{"compound": "the reaction CH3CCH* → CH2CCH* + H* on Al-terminated NiAl(100)", "method": "rev-vdW-DF2", "C-H distance in the transition state (breaking bond) [Å]": 1.56, "magnitude of the transition state's imaginary frequency (rigid slab) [cm-1]": 1158, "net Bader charge on the adsorbate in the transition state [e]": -2.65, "zero-point correction to the forward barrier [eV]": -0.16}
{"compound": "rutile tin dioxide", "system": "substitutional Zn on the Sn site, charge -1, spin 1/2, about Cs symmetry, nucleus: Sn with 6 O at 1.99 to 2.16 Å, 2.16 Å from the atom with the most spin", "method": "r²SCAN on HSE06 geometries", "remark": "the isotropic part lacks core polarization", "isotropic ¹¹⁹Sn hyperfine coupling a [MHz]": 129, "axial ¹¹⁹Sn hyperfine coupling b (A∥ = a + 2b) [MHz]": 5.79}